Calculated properties

Compound, Space group, System, Method, Remark, Result, measured
In2O3, C2/m, -, LMBJ, -, calculated VBM–CBM gap 3.12 eV, "In2O3 (cubic, Ia-3): band gap 2.6 eV (indirect, forbidden)"
TaRh intermetallic, P4/mmm, -, HSE12, -, calculated VBM–CBM gap 0.00 eV, "TaRh (phase not stated): band gap 0 eV (a metal, no gap)"
Pt3SO5, R3, -, rVV10, -, K_0 74 GPa, -
Ga3AlN2PAs, Cm, -, r²SCAN, -, Ga–neighbour distance averaged over the 4 closest atoms 2.194 Å; Al–neighbour distance averaged over the 4 closest atoms 2.144 Å, -
Fe3Ga intermetallic, Immm, +2% uniaxial strain along [010], r²SCAN, -, maximum first-shell Fe–neighbour separation r_max 3.015 Å; mean strain normal to the load axis -0.594 %, -
lithium thorium tin selenide Li2ThSnSe4, P2/m, -3% biaxial strain in the (001) plane, rVV10, -, strain energy 11.18 meV atom⁻¹; avg. in-plane stress (+ = tension) -2.393 GPa, -
ZrHf2Se4S2, Cm, -, vdW-DF2, doubtful: it includes the strain energy of another functional's geometry, mixing energy relative to Hf2ZrS6 and Hf2ZrSe6 in the Cm structure 5.467 meV atom⁻¹, -
FeMn3Al2, P4/mmm, -, PBEsol+DMFT, -, largest persistent d-electron local moment in the paramagnet 2.591 Bohr magnetons; largest instantaneous d-shell magnetic moment 3.028 Bohr magnetons, -
ordered Zn0.5Cd0.25Hg0.25S0.75Se0.25, Pm, -1.2% biaxial strain in the (001) plane, Stillinger-Weber (force field), -, wavenumber of the lowest-lying optical phonon at the Brillouin zone centre (negative if imaginary) 64.96 cm-1, -
ScZrGe2As2, P4mm, -, r²SCAN, -, K_0 95 GPa, -
strontium arsenide SrAs3, C2/m, -, PBEsol, without LO-TO splitting, top zone-centre optical mode 245 cm-1, -
ordered AgGaSe0.5Te1.5, C2, -, HSE06, -, volumetric mass density 5.771 g cm⁻³; mean distance to the closest neighbouring atom 2.579 Å; cell parameter a 13.31 Å; cell length b 6.335 Å; lattice constant c 6.256 Å; β angle of the conventional unit cell 117.0 °, -